[HISS] Si, complex of a substitutional N dopant and a substitutional Se dopant, M_tot = 0 μ_B at q = +1, M_tot = 1 μ_B at q = 0 (remark: depends on the cell's size; such values missed their lab check): vertical defect-to-conduction-band transition energy, initial charge 0 = 0.09 eV, vertical emission energy for radiative capture of a hole by the defect in charge state 0 = 1.34 eV, E_abs for hole photoemission to the valence band from q = +1 (vertical) = 1.37 eV
[r2SCAN+rVV10 on rescaled r2SCAN geometries] cubic Mo3Si [Pm-3n], S at a vacancy trap on the Si sublattice, S coordination: 12 Mo, incl. E_f(V_Si) vs. elemental Si, S source: H2S, H2 released (remark: not checked against measurements): energy of solution ΔE_sol (ZPE not included) = 2.56 eV, solution energy including r2SCAN zero-point energy = 2.45 eV
[DD-r2SCAN] MgO, Re at the Mg position, M_tot = 1 μ_B at q = +4, M_tot = 2 μ_B at q = +3 (remark: an unsure charge correction; the carrier changes its orbital on the way; from an extrapolated curve; such barriers missed their lab check, and real ones can be far lower): classical hole capture barrier at charge +3 from the configuration coordinate diagram = 0.01 eV
[HSE06 hybrid DFT] h-BN [P63/mmc], complex of C at the N position and a N vacancy, at the measured lattice, charge +1, spin 1/2, about Cs symmetry, nucleus: N with 3 B at 1.41 to 1.49 Å, 2.5 Å from the atom with the most spin: site-projected net spin of p character (PAW sphere) = 0.040 electrons
[PBE0-D3(BJ)//ωB97X-D3(BJ)] gas-phase dissociative electron attachment e⁻ + Si(OMe)3(acac) → Si(OMe)2(acac) + OCH3⁻, acac: acetylacetonato (remark: not checked against measurements): 0 K thermochemical limit for the reaction = 1.38 eV
[r2SCAN on r2SCAN+rVV10 geometries] clean (0001) surface of ruthenium, O atom (bonded to C; one of 3 alike) of intact adsorbed Cr(CO)6, adsorption density 0.99 nm⁻² (remark: at best metastable, as a reacted form is lower): ground-state partial charge on O from Bader analysis = -1.12 e
[DD-r2SCAN] GaAs, complex of a Ga antisite on the As site and O at the As position, ground-state structure at each charge state q: algebraically smallest eigenvalue of Pij, the elastic dipole tensor, in the -1 charge state with EF at the valence-band edge (positive if the crystal expands) = -9.4 eV, intermediate principal component of the defect elastic dipole in charge state -1, Fermi energy at the valence-band maximum, positive for a defect that expands the host = -8.1 eV, largest elastic dipole eigenvalue at charge -1, Fermi energy at the valence-band maximum (positive if the lattice expands) = 1.1 eV
[r2SCAN with half a core hole] amorphous multicomponent oxide with In, Ga and Zn cations in a mole ratio of 1:4:1, O atom (neighbours In at 2.08 Å (which has 5 O), In at 2.12 Å (5 O), In at 2.12 Å (6 O); 2.32 Å from the defect) at an O vacancy (charge +2; the missing O was bonded to 3 In and 1 Ga; nearest metals In at 2.4 Å, In at 2.5 Å, In at 2.5 Å, Ga at 2.5 Å and Ga at 3.2 Å), broadening width 1 eV, energies corrected to reproduce the experimental peak in ZnO (remark: not checked against measurements; a learned potential made the glass; includes a lasting rearrangement of the glass): O K-edge σ_abs at peak 1 of 2 = 1.37 Mb, absolute height of the 2nd of 2 peaks in the oxygen K-edge absorption spectrum = 0.93 Mb
[TASK] interstitial O near the interface of SiO2 on the polar faces of 4H-SiC, 0.4 Å into the amorphous SiO2 from interface 2, the C face, (000-1), of 4H-SiC against SiO2, bonded to 1 C + 1 Si at charge +1, bonded to 3 Si at charge -2 (remark: one site in one model; a metastable level in HSE06; the same calculation in HSE06 missed its lab check): position of the -1/-2 charge transition level relative to the valence-band maximum of 4H-SiC = 2.71 eV
[r2SCAN meta-GGA] amorphous In-Zn oxide (In:Zn = 1:5), In atom (bonded to 6 O; to 5 O without the defect; 3.92 Å from the defect) at interstitial H (charge -1; as H on metal; nearest metals Zn at 1.6 Å, Zn at 1.7 Å, Zn at 2.4 Å, Zn at 2.5 Å and In at 3.1 Å) (remark: not checked against measurements; a learned potential made the glass; usually not the lowest form at this charge; without the cell's charged background, about 0.2 eV higher per unit of positive charge; with the core hole its sign may differ): ΔEB(In 1s, initial state) with respect to the pristine-film In average = 0.12 eV, initial-state contribution to the In 1s binding energy shift, referenced to the same atom with no defect present = -0.01 eV
[PBEsol on rescaled r2SCAN geometries] hexagonal Ti3SiC2 [P63/mmc], O at a vacancy trap on the C sublattice, O coordinated by 6 Ti (remark: not checked against measurements; the lowest interstitial has a host atom off its site, which may take a high barrier to reach): Eb of interstitial O to the vacancy (no ZPE, Eb > 0 for attraction) = 3.39 eV, zero-point-corrected vacancy binding energy E_bind of interstitial O (ZPE from r2SCAN, positive when binding is favorable) = 3.37 eV
[r2SCAN meta-GGA] Dy2O3 [Ia-3], Sc on Dy's site, on the 8a site with 6 O neighbours at a mean 2.28 Å (remark: this charge state isn't settled): Bader charge on Sc for defect charge state q = +2 = 2.11 e
[transition-state theory on r2SCAN+rVV10 with PBEsol's prefactor] single Pd atom adsorbed at a close-packed step of Nb(110) (remark: this method missed its lab check on barriers; the program warned about an electronic state; the slab's magnetism may be an artefact): k_edge per path for hopping along the step foot (T = 25 °C) = 59000 s⁻¹, k_edge per path for hopping along the step foot (T = 100 °C) = 1.9e+06 s⁻¹, k_edge per path for hopping along the step foot (T = 250 °C) = 1e+08 s⁻¹, k_edge per path for hopping along the step foot (T = 400 °C) = 9.5e+08 s⁻¹
[r2SCAN meta-GGA] amorphous multicomponent oxide with In, Ga and Zn cations in a mole ratio of 3:1:2, O atom (bonded to 2 In and 1 Ga; 3.32 Å from the defect) at an O vacancy with one H 2.8 Å away (charge -1; as H on metal; the missing O was bonded to 1 In, 1 Ga and 2 Zn; the metals nearest to the vacant site are Ga at 1.5 Å, In at 1.8 Å, Zn at 2.7 Å, Zn at 2.9 Å and Zn at 3.0 Å) (remark: not checked against measurements; a learned potential made the glass; it may ionize in a larger cell; metals trap two of the electrons, and in HSE06 such forms are almost never as stable as charge +1; without the cell's charged background, about 0.2 eV higher per unit of positive charge; with the core hole its sign may differ): ΔEB(O 1s, initial state) with respect to the pristine-film O average = -0.15 eV, initial-state contribution to the O 1s binding energy shift, referenced to the same atom with no defect present = -0.34 eV
[HSE06 hybrid DFT] interstitial H near the interface of monoclinic ZrO2(001) on amorphous SiO2, 6.8 Å into the amorphous SiO2 from interface 2, bonded to 1 O at charge +1, bonded to 1 Si at charge -1 (remark: one site in one model; its depth differs with its charge): total spin moment in charge state +1 = 0.00 μB, length of the shortest bond formed by the H atom, with O, charge state +1 = 0.973 angstrom, Q(H) from IAO analysis, charge state +1 = 0.44 e
[r2SCAN molecular dynamics] bare Ni(110) slab, recoil ejection of Ni from the surface, outermost nickel atom, bonded to 7 Ni neighbors in the surface, launched outward along the normal with 5.728 eV, 0.68 nm² surface cell at 0 K, one trajectory: E⊥(Ni) at t = 143.95 fs = 0.50 eV
[LAK with a full core hole on r2SCAN geometries] amorphous gallium-zinc oxide (1:5 Ga:Zn), O atom (neighbours Ga at 1.84 Å (which has 4 O), Zn at 1.90 Å (3 O), Zn at 1.95 Å (4 O); 2.86 Å from the defect) at an O vacancy (charge 0; the missing O was bonded to 4 Zn; nearest metals Zn at 1.6 Å, Zn at 1.7 Å, Zn at 1.7 Å, Zn at 2.0 Å and Zn at 3.1 Å), broadening width 1 eV, energies corrected to reproduce the experimental peak in ZnO (remark: such values missed their lab check; a learned potential made the glass): O K-edge XANES onset energy at σ = 0.25 Mb = 531.64 eV, center of mass of the O K-edge XAS spectrum between 528 and 548 eV = 538.68 eV, O K-edge XANES peak energy (peak 1 of 3) = 533.5 eV, O K-edge photoabsorption peak location (no. 2 of 3) = 536.2 eV, energy of the 3rd of 3 peaks in the O K-edge XAS spectrum = 543.0 eV
[r2SCAN on HSE06 geometries] HfO2 [Pca21], Lu on Hf's site, charge 0, spin 1/2, about C1 symmetry, nucleus: O with 2 Hf at 2.03 to 2.14 Å and 1 Lu at 2.43 Å, 2.34 Å from the atom with the most spin (remark: a lower, rearranged state exists; the defect's images may have set the spin's place; the electron may be partly the host's own): ¹⁷O quadrupolar coupling constant CQ = -6.42 MHz, integrated spin magnetization in the atom's Voronoi volume = 0.394 electrons
[transition-state theory on HSE06-D3(BJ)//r2SCAN+rVV10] Ge(110) surface with each topmost Ge atom bonded to one H atom, etch step (*Ge)(*GeH)2GeH + NF2(g) → (*Ge)(*GeH)2Ge• + NHF2(g) (NF2• taking H), A_cell = 1.36 nm² (remark: this method missed its lab check on barriers; semilocal DFT tends to lower or remove radicals' barriers): decadic logarithm of the barrier-crossing frequency per vacant site in s⁻¹ from the gas at 1 Torr and 25 °C = -1.6, decadic logarithm of the barrier-crossing frequency per vacant site in s⁻¹ from the gas at 1 Torr and 250 °C = 0.2, decadic logarithm of the barrier-crossing frequency per vacant site in s⁻¹ from the gas at 1 Torr and 600 °C = 1.4
[DD-r2SCAN] rutile GeO2 [P42/mnm], Y at the Ge position, M_tot = 1 μ_B at q = 0, M_tot = 0 μ_B at q = -1: mass-weighted structural difference ΔQ = (Σ mi ΔR_i²)^½ between charge states 0 and -1 = 3.26 amu^½ Å, maximum displacement of any atom between the q = 0 and q = -1 geometries = 0.26 angstrom
[r2SCAN+rVV10] SrO-terminated (001) face of tetragonal SrTiO3, bare to begin with, after each of 7.4 O per nm² is replaced by 2 F, reaction O(surface) + F2(g) → 2 F(surface) + 1/2 O2(g), 1.21 nm² slab cell (remark: not checked against measurements; a rebuilt layer, which a real surface needn't reach): ΔEr averaged over coverage from 0 to this value = -5.61 eV
[PBE0-D3(BJ)//ωB97X-D3(BJ)] protonolysis reaction TaCl5 + CH3C(O)OH → Ta(CH3C(O)O)Cl4 + HCl in the gas phase (remark: the same calculation in ωB97M-V missed its lab check on transition metals' reaction enthalpies): molar reaction enthalpy ΔrH at T = 298 K = -30.5 kJ/mol
[binary-encounter-Bethe (BEB) theory on G0W0 levels//ωB97X-D3(BJ)] gaseous [LiBr]2, name: lithium bromide dimer (remark: not checked against measurements): electron-impact ionisation rate coefficient for Maxwellian electrons at kT = 2 eV = 6.3e-16 m³/s, electron-impact ionisation rate coefficient for Maxwellian electrons at kT = 3 eV = 4.8e-15 m³/s, electron-impact ionisation rate coefficient for Maxwellian electrons at kT = 5 eV = 2.7e-14 m³/s, electron-impact ionisation rate coefficient for Maxwellian electrons at kT = 10 eV = 1.2e-13 m³/s
[r2SCAN+rVV10 + SOC] an adatom of Sb on free-standing monolayer GaSe (remark: such values missed their lab check): (2+/+) defect level above the top of the valence band = -0.80 eV, (2+/+) defect level below the bottom of the conduction band = 3.37 eV, CTL (+2/+1) w.r.t. vacuum = -6.86 eV, (+/0) defect level above the top of the valence band = 0.84 eV, (+/0) defect level below the bottom of the conduction band = 1.73 eV, CTL (+1/0) w.r.t. vacuum = -5.22 eV
[harmonic transition-state theory on rev-vdW-DF2] reaction Co(tmeda)Cl2* → CoCl2* + tmeda* on Co/Si-terminated CoSi(100) precovered with 6.4 Cl per nm², 1.56 nm² cell, tmeda: tetramethylethylenediamine (remark: this method missed its lab check on clean surfaces' barriers; the barrier may be far too high, as the path may not begin at the reactant's lowest pose; only an estimate, as no saddle converged; may be too fast, as any rise to the separated fragments isn't counted): decadic logarithm of the forward rate coefficient in s⁻¹ at 200 °C = 6.2, decadic logarithm of the forward rate coefficient in s⁻¹ at 300 °C = 7.4, decadic logarithm of the forward rate coefficient in s⁻¹ at 400 °C = 8.3
[PBE0-D3(BJ)//ωB97X-D3(BJ)] gas-phase dissociative ionization e⁻ + AlCl(SMe) → AlCl + SMe⁺ (rearranged) + 2 e⁻ (remark: not checked against measurements): 0 K thermochemical limit for the reaction = 9.90 eV
[r2SCAN with half a core hole] amorphous multicomponent oxide with In, Ga and Zn cations in a mole ratio of 10:1:1, O atom (of a hydroxyl; neighbours In at 2.16 Å (which has 5 O), In at 2.29 Å (6 O), In at 2.46 Å (6 O); H at 0.972 Å; 0.97 Å from the defect) at interstitial H (charge +1; as a hydroxyl; nearest metals In at 2.7 Å, In at 2.7 Å, In at 2.7 Å, In at 3.2 Å and In at 3.2 Å) (remark: such values missed their lab check; a learned potential made the glass; the structure isn't a minimum in HSE06): O K-edge onset energy relative to that of the same atom in the defect-free cell = 2.59 eV, O K-edge absorption centroid shift relative to the same atom without the defect = 1.28 eV
[G0W0@ωB97X-D3(BJ)//ωB97X-D3(BJ)] gaseous W(C2H4)(CO)5, name: pentacarbonyl(ethylene)tungsten (remark: not checked against measurements): binding energy of the occupied level numbered 7 from the HOMO, degenerate sets counted once = 14.5 eV, binding energy of the occupied level numbered 8 from the HOMO, degenerate sets counted once = 15.1 eV, binding energy of the occupied level numbered 9 from the HOMO, degenerate sets counted once = 15.4 eV, binding energy of the occupied level numbered 10 from the HOMO, degenerate sets counted once = 15.7 eV, binding energy of the occupied level numbered 11 from the HOMO, degenerate sets counted once = 16.0 eV, binding energy of the occupied level numbered 12 from the HOMO, degenerate sets counted once = 16.5 eV
[HSE06 (partly with r2SCAN force constants) + T-matrix] bixbyite In2O3 [Ia-3], N at the O position, net charge +3 e, 2 unpaired e⁻, N relaxed away from the ideal site (remark: not checked against measurements; the defect's scattering is probably a little low; a charged defect's resonance can depend on the cell's size; leaves out scattering by the defect's spin or reorientation; rough, as an atom is too loosely held to be harmonic): first (lowest) phonon-scattering resonance frequency, from phase shifts, whether sharp or broad = 1.6 THz
[r2SCAN meta-GGA] amorphous indium-gallium oxide (2:1 In:Ga), In atom (bonded to 6 O at 2.15 to 2.52 Å), melt-quench model no. 3, without defects (remark: such values missed their lab check, which had only other elements; a learned potential made the glass; the sign means little, as η is near 1): indium-115 quadrupolar coupling C_Q = 136 MHz, electric field gradient asymmetry parameter = 0.97
[PBEsol + non-self-consistent spin-orbit coupling on rescaled r2SCAN geometries] tetragonal Al3Os2 [I4/mmm], free-standing (101) nanofilm (thickness 3.09 nm), 51 atomic planes thick, aluminum outermost on each side, initially 0.59 Å from the aluminum plane beneath, conduction along [1-1-1] at 300 K (remark: not checked against measurements; functionals differ widely on its moments; run without spin, though it may be magnetic): ballistic conductance per unit width for a Fermi level shift of -0.2 eV = 11.5 G₀/nm, ballistic conductance per unit width for a Fermi level shift of -0.1 eV = 8.50 G₀/nm, ballistic conductance per unit width for a Fermi level shift of +0.1 eV = 6.42 G₀/nm, ballistic conductance per unit width for a Fermi level shift of +0.2 eV = 5.05 G₀/nm
[optB88-vdW on rev-vdW-DF2 geometries] bare CoSi2(111), ending in a Si-Co-Si trilayer, ordered monolayer of the carboxylic acid C13H26O2 (R-COOH → RCOO* + ½ H2, R = dodecyl) (remark: not checked against measurements; a small difference, which magnifies errors; at one density or more, includes a rearrangement of the surface): ΔE_rxn per additional molecule for a coverage change from 4.10 to 5.47 nm⁻² (exothermic if negative) = 1.2 eV